Computed values

Crystal; Space group; System; Method; Remark; Result
ZnSeO3; #62; -; r2SCAN shifted to the HSE06 gap; -; "refractive index along the a axis at 589 nm 1.97; refractive index along the b axis at 589 nm 2.13; index of refraction for c-polarized light (589 nm) 2.11"
C8H10BLiO10; #2; -; r2SCAN+rVV10; -; "⟨q_Bader⟩(Li) 0.92 e; ⟨q_Bader⟩(H) 0.04 e; ⟨q_Bader⟩(B) 2.42 e; ⟨q_Bader⟩(C) 1.11 e; ⟨q_Bader⟩(O) -1.26 e"
CsKNp2O7; #123; -; r²SCAN; -; "energy above the convex hull 28 meV atom⁻¹; crystal binding energy relative to isolated atoms 5.58 eV/atom; crystallographic density Dx 6.54 g/cm3; formation energy per atom including spin-orbit coupling -2.886 eV/atom"
TlYCdCl6; #163; -; r2SCAN+rVV10; -; valence-band separation Ev1 − Ev2 0.30 eV
Rb3CuPd2F9; #12; -; r²SCAN; -; "energy above the convex hull 12 meV atom⁻¹; crystal binding energy relative to isolated atoms 3.69 eV/atom; crystallographic density Dx 5.13 g/cm3"
CeVAsO; #129; -; r²SCAN; -; DOS at the Fermi level 0.56 per eV per atom
K2CdMnCl6; #225; -; r2SCAN+U+rVV10; -; volume 26 Å³/atom
HgCdZnF6; #163; -; r²SCAN; -; "effective mass of holes in the a–b plane 6.9 m0; effective mass of holes in the c direction 17 m0"
La2NiSn2; #12; Sn-119 Moessbauer spectrometry; r²SCAN; -; average Mössbauer isomer shift (IS) referenced to CaSnO3 or SnO2 1.85 mm/s
HoCo4B4; #137; -; r²SCAN; 4f moments left out; "logarithmic volume derivative of the magnetic moment 2.47; bulk modulus (K) 238 GPa"
CsAg2InBr6; #146; -; HSE; -; "computed minimum direct band gap 2.31 eV; computed energy gap including spin-orbit interaction 2.18 eV"
Fe3Pd12Cu; #123; -; r²SCAN; -; "ρ × λ (worst axis) 13.2 ×10⁻¹⁶ Ω m²; spin polarization P of the electric current 57 %"
NiRh4Zn2Sn; P4/mmm; -; r²SCAN; -; "avg. Bader vol. (Ni) 10.8 Å^3; avg. Bader vol. (Rh) 16.3 Å^3; avg. Bader vol. (Zn) 10.6 Å^3; avg. Bader vol. (Sn) 14.1 Å^3"
HgAlF5; #71; -; r2SCAN+SOC; -; "VB spin splitting 0.00 meV; α (VB spin splitting) 0.00 eV Å; SOC-induced conduction-band spin splitting 0.00 meV; spin-splitting coefficient α for conduction electrons 0.00 eV Å"
BaB2S3O13; #62; -; r²SCAN; -; valence-band separation Ev1 − Ev2 0.00 eV
Zr4C2SbTe; #187; -; r²SCAN; -; "real relative permittivity (n² − k²) at 633 nm -1.7; imaginary part of the dielectric constant at a wavelength of 633 nm 14"
Cu4Au5Ga; P4/mmm; -; r²SCAN; -; "plasma frequency 7.75 eV; rms Fermi velocity ⟨v_F²⟩^(1/2) 10.8 ×10⁵ m/s; ρ0 × λ 9.19 ×10⁻¹⁶ Ω m²; minimum plasma frequency 7.47 eV; maximum Drude plasma frequency 7.89 eV; product of bulk resistivity and mean free path (ρ0λ) along the optimal axis 8.69 ×10⁻¹⁶ Ω m²"
PbInCrF6; #163; -; r2SCAN+U; -; "lead electric field gradient (Vzz) 9.97 ×10²¹ V/m²; lead electric field gradient (EFG) asymmetry parameter 0.00; indium electric field gradient (Vzz) 3.46 ×10²¹ V/m²; indium electric field gradient (EFG) asymmetry parameter 0.00; abs(CQ) for In 64.6 MHz; position of the highest-frequency peak in the indium NQR spectrum 10.8 MHz"
Y3Ir2AgIn3; #189; -; r²SCAN; -; Fermi-level density of states g(EF) in the presence of SOC 0.66 per eV per atom
FeCrV4O12; #5; -; r2SCAN+U; -; "K/G 1.74; longitudinal speed of sound 5.91 km s⁻¹; shear sound velocity 3.37 km s⁻¹; average sound velocity 3.75 km s⁻¹; θ_Debye 473 K; minimum lattice contribution to the thermal conductivity 1.3 W m-1 K-1"
CaYPd6; #123; -; r²SCAN; -; "avg. Bader vol. (Ca) 11.4 Å^3; avg. Bader vol. (Y) 13.1 Å^3; avg. Bader vol. (Pd) 18.8 Å^3"
Ba2NdCu2NbO8; #123; -; r2SCAN+U; -; E_f -2.7 eV/atom
ThOsSi3; #107; -; r²SCAN; -; "ε2 at 3 eV excluding the intraband (Drude) term 18; ε2 at 5 eV excluding the intraband (Drude) term 14"
Ag5Se; #189; -; r²SCAN; -; "real relative permittivity (n² − k²) at 633 nm 2.0; imaginary part of the dielectric constant at a wavelength of 633 nm 16"
TiV2O6; C2/m; -; r2SCAN+U; -; "titanium electric field gradient (Vzz) 4.76 ×10²¹ V/m²; titanium electric field gradient (EFG) asymmetry parameter 0.26; abs(CQ) for Ti 28.4 MHz; position of the highest-frequency peak in the titanium NQR spectrum 6.05 MHz; vanadium electric field gradient (Vzz) 6.16 ×10²¹ V/m²; vanadium electric field gradient (EFG) asymmetry parameter 0.05"
CsSrH2F; #123; -; r²SCAN; -; "cesium electric field gradient (Vzz) -0.43 ×10²¹ V/m²; cesium electric field gradient (EFG) asymmetry parameter 0.00; abs(CQ) for Cs 0.036 MHz; position of the highest-frequency peak in the cesium NQR spectrum 0.008 MHz; strontium electric field gradient (Vzz) -3.56 ×10²¹ V/m²; strontium electric field gradient (EFG) asymmetry parameter 0.00"
Sc2PtIn8; #123; -; r²SCAN; -; "avg. Bader vol. (Sc) 13.3 Å^3; avg. Bader vol. (Pt) 24.5 Å^3; avg. Bader vol. (In) 24.5 Å^3"
Hf3Co4As4; #6; -; r²SCAN; -; total ms (with SOC) 3.46 μB per formula unit
Sr2RhCu3Sn4; P-4m2; -; r²SCAN; -; crystallographic density Dx 7.06 g/cm3
C10H18Cl2O2; #4; -; r2SCAN+rVV10; -; "H–O nearest-neighbor distance 0.98 Å; C–H nearest-neighbor distance 1.09 Å; C–O nearest-neighbor distance 1.43 Å; shortest C–C bond length 1.52 Å; C–Cl nearest-neighbor distance 1.80 Å"
PbU2S5; #14; -; r²SCAN; -; "U–S nearest-neighbor distance 2.68 Å; Pb–S nearest-neighbor distance 2.79 Å"
La3BiO4Br4; Pmm2; -; r2SCAN+rVV10; -; "K/G 1.61; longitudinal speed of sound 3.78 km s⁻¹; shear sound velocity 2.20 km s⁻¹; average sound velocity 2.44 km s⁻¹; θ_Debye 263 K; minimum lattice contribution to the thermal conductivity 0.60 W m-1 K-1"